binary-encounter-Bethe (BEB) theory on Hartree-Fock orbitals with an ωB97M-V threshold predicts that gaseous LiBr (name: lithium bromide) (remark: not checked against measurements) has a total electron-impact ionization cross section at 10 eV of 0.377 Å², a total electron-impact ionization cross section at 12 eV of 1.60 Å², a total electron-impact ionization cross section at 15 eV of 3.23 Å², a total electron-impact ionization cross section at 20 eV of 5.07 Å², a total electron-impact ionization cross section at 30 eV of 6.79 Å² and a total electron-impact ionization cross section at 50 eV of 7.51 Å². HSE06 gives vacancy-compensated La-doped Pca2₁ ZrO2, La on 6.25% of cation sites and vacancies on 1.56% of O sites (stress-free, one quasi-random Zr30La2O63 cell) (remark: not checked against measurements) a lattice constant a of 5.301 Å, a lattice constant b of 5.085 Å and a lattice constant c of 5.129 Å. PBEsol ΔSCF on r2SCAN+rVV10 geometries predicts that a surface Al atom (bonded to 6 Ni and 2 Al, and to N of the adsorbate; 0.3 Å above the adsorbate-free surface's top heavy atom; one of 2 alike) beside intact adsorbed SiMe2(NMe2)2 on NiAl(110) (clean surface) (coverage 1.08 per nm²) (remark: its lab check passed, but had no case like this; its calibration, in a metal, may not carry over) has a core-level Al 2p3/2 binding energy (from the Fermi level, calibrated to one measured line) of 72.73 eV. r2SCAN predicts that an In atom (bonded to 5 O; 3.64 Å from the defect) at interstitial H (charge -1; as H on metal; nearest metals In at 1.8 Å, Zn at 2.3 Å, In at 2.8 Å, Zn at 3.0 Å and Zn at 3.1 Å) in amorphous In-Ga-Zn oxide (In:Ga:Zn = 4:2:3) (remark: such values missed their lab check, which had only other elements; a learned potential made the glass; usually not the lowest form at this charge) has a quadrupole coupling C_Q of ¹¹⁵In of 308 MHz and a field-gradient asymmetry η of 0.71. transition-state theory on ωB97M(2)//ωB97M-V gives the gas-phase reaction NbH5 + NH3 → NbH4(NH2) + H2 (remark: not checked against measurements; the reactants first form a complex; the barrier from the reactants' complex may be much higher; at the collision or kT/h limit) a log10 of the rate per molecule in s⁻¹ under 100 Pa of the co-reactant (200 °C) of 7.0 and a log10 of the rate per molecule in s⁻¹ under 100 Pa of the co-reactant (300 °C) of 7.0. transition-state theory with Eckart tunneling on ωB97M-V//ωB97X-D3(BJ) gives the gas-phase silylation reaction TiI4 + Si2Cl6 → Ti(SiCl3)I3 + SiCl3I (remark: not checked against measurements) a log10 of the rate constant in cm³ molecule⁻¹ s⁻¹ (100 °C, high-pressure limit) of -47.3, a log10 of the rate constant in cm³ molecule⁻¹ s⁻¹ (200 °C, high-pressure limit) of -40.7, a log10 of the rate constant in cm³ molecule⁻¹ s⁻¹ (300 °C, high-pressure limit) of -36.3 and a log10 of the rate constant in cm³ molecule⁻¹ s⁻¹ (400 °C, high-pressure limit) of -33.1. r2SCAN+rVV10 gives a free-standing (011) film of 8 cation layers cut from polar orthorhombic (Pca21) HfO2 (polar axis c, 1×2 cell, with 1 × (OH⁻ added on the positive face and H⁺ added on the negative face) per 74 Å² cell) (remark: not checked against measurements) a polar displacement in the film's middle as a share of the bulk's (along the bulk's direction) of 88 %, a polar displacement of the cations relative to the anions in the film's middle (in-plane magnitude) of 0.210 Å and a polar displacement of the cations relative to the anions in the film's middle (toward the positive face) of 0.147 Å. PBEsol gives Bi on Si's site in diamond cubic Si (Fd-3m) (charge +1) (remark: from a small supercell, whose images affect the defect strongly) an on-site force constant of Bi (in any direction) of 11.4 eV/Å². rev-vdW-DF2 predicts that a 3-layer stack of InSe in AbbA CaaC AbbA stacking (sites lettered from the bottom, anions in capitals, doped by two symmetric gates, carriers at 300 K, atoms held fixed) (remark: not checked against measurements; rough if the carriers fill a light pocket) has a Fermi level minus the valence band maximum with 3×10¹³ holes per cm² of 13 meV, a Fermi level minus the valence band maximum with 1×10¹³ holes per cm² of 49 meV, a Fermi level minus the valence band maximum with 0.3×10¹³ holes per cm² of 82 meV, a Fermi level minus the conduction band minimum with 0.3×10¹³ electrons per cm² of 65 meV, a Fermi level minus the conduction band minimum with 1×10¹³ electrons per cm² of 144 meV and a Fermi level minus the conduction band minimum with 3×10¹³ electrons per cm² of 404 meV. transition-state theory with Eckart tunneling on ωB97M-V//ωB97X-D3(BJ) predicts that the vapor-phase ligand metathesis of ZrCl4 with SiH2Cl2 giving ZrHCl3 and SiHCl3 (remark: not checked against measurements; a lower saddle may exist) has a log10 of the rate constant in cm³ molecule⁻¹ s⁻¹ (100 °C, high-pressure limit) of -28.8, a log10 of the rate constant in cm³ molecule⁻¹ s⁻¹ (200 °C, high-pressure limit) of -25.9, a log10 of the rate constant in cm³ molecule⁻¹ s⁻¹ (300 °C, high-pressure limit) of -23.9 and a log10 of the rate constant in cm³ molecule⁻¹ s⁻¹ (400 °C, high-pressure limit) of -22.5. r2SCAN+rVV10//rev-vdW-DF2 predicts that Mo(CO)5 adsorbed on Mo(111) (remark: the same calculation in rev-vdW-DF2 missed its lab check; some starts fell apart, so it may be short-lived) has a formation energy (against Mo(s), CH4(g), H2O(g) and H2(g)) of 6.05 eV. PBEsol ΔSCF on r2SCAN+rVV10 geometries predicts that a surface Ir atom (bonded to H and 9 Ir; level with the adsorbate-free surface's top heavy atom; one of 3 alike) beside the adsorbed product of the step SiHMe3 → SiMe3* + H* on bare (111)-oriented iridium surface (coverage 0.98 per nm²) (remark: its lab check passed, but had no case like this; the product may have lower forms) has a core-level Ir 4f7/2 binding energy (from the Fermi level, calibrated to one measured line) of 60.34 eV and a core-level Ir 4f7/2 binding-energy shift (relative to the substrate's own line) of -0.47 eV. scalar-relativistic Hartree-Fock predicts that an isolated pair of neutral As and W atoms (lowest electronic state found, relative to the separate atoms) (remark: not checked against measurements; lacks spin-orbit coupling, which matters here) has an interaction energy (1 Å apart) of 192.5 eV, an interaction energy (1.1 Å apart) of 124.6 eV, an interaction energy (1.2 Å apart) of 81.93 eV, an interaction energy (1.3 Å apart) of 53.62 eV, an interaction energy (1.4 Å apart) of 35.31 eV and an interaction energy (1.5 Å apart) of 22.96 eV. PBEsol predicts that perovskite-type SrTiO3 in which calcium replaces 4 of the strontium atoms in 8 formula units (one quasi-random cell, (110) film clamped to the lattice of SrRuO3, space group P1) (remark: not checked against measurements; functionals give different space groups; for one orientation of the dopants) has a lowest zone-center optical phonon (40-atom cell, no LO-TO splitting) of 46 cm-1 and a highest zone-center optical phonon (40-atom cell, no LO-TO splitting) of 802 cm-1. r2SCAN gives the Zn-doped (11-21)[1-100] symmetric tilt GB in hcp Ru (substituting for Ru 3.2 Å from the boundary plane, one solute atom per 0.84 nm²) (remark: this method missed its lab check) a segregation energy from a substitutional site in bulk Ru (negative if bound) of -0.16 eV. PBEsol on rescaled r2SCAN geometries (VASP) predicts that carbon on a gallium site at a coherent twin boundary (CTB) on (111) in cubic gallium monoarsenide (F-43m) (a rotation twin, charge +1) (remark: not checked against measurements; uncertain by about 0.005 eV from the potential step across the fault) has a segregation energy (on the site nearest the fault plane, negative if bound, from the side of the polar fault on which the guest's energy is lower) of 0.018 eV and a segregation energy (on the lowest site near the fault, negative if bound, from the side of the polar fault on which the guest's energy is lower) of -0.039 eV.